Compound; Space group; System; Method; Result
Mg1 Rh1 Zr1; P4/nmm, tetragonal; -; AM05; heat of formation -0.5 eV atom⁻¹
Pd7Cd; Fm-3m; -2.4% uniaxial strain along [110]; r²SCAN; "volumetric mass density 11.67 g/cc; ⟨d_NN⟩ 2.723 angstrom; distance from palladium to the closest atom in its first coordination shell 2.723 angstrom; longest Pd bond length in the first coordination shell 2.798 angstrom; average Poisson strain 0.875 %"
Ag2 La2 O5; C2/m, monoclinic; -; SevenNet-l3i5 (machine-learned potential); average volume per atom 16 Å³/atom
Sr2PtH4; I4/mmm; -; r²SCAN+D3(BJ); hole eff. mass (directional harmonic avg.) 0.513 m0